DFT results

| Crystal | Symmetry | System | Functional | Work function [eV] |
|---|---|---|---|---|
| PdAu4Ag3 | - | film with its surfaces parallel to the (100) planes, about 10 Å thick ({110} on the underlying tetragonal axes), with Cd for the outermost Ag | DFT-HSE06 | 4.45 |
| MnCoPt2Ni2 | P2/m | (001) surface, 19.0 Å film | DFT-HSE06 | 4.58 |